In the lab, BaTiO3 (P4mm) shows an electronic permittivity of 5.76 (square of refractive index) and a refractive index of 2.4 (average). In the lab, BaTiO3 (tetragonal, P4mm) shows a size of the birefringence of 0.072 (single crystal, at 546.1 nm). Calculations on rhombohedral BaTiO3 (R3m) with DFT-LDA yield a mean electronic dielectric constant ε∞ of 5.843, a long-wavelength refractive index n∞ averaged over polarisation directions of 2.417 and a signed birefringence (nε − nω) of -0.122.

Calculations on Rb₂Se (Fdd2) (at the lattice parameters of Cs₂Se) with EV93 yield a mean electronic dielectric constant ε∞ of 3.284 and a long-wavelength refractive index n∞ averaged over polarisation directions of 1.812.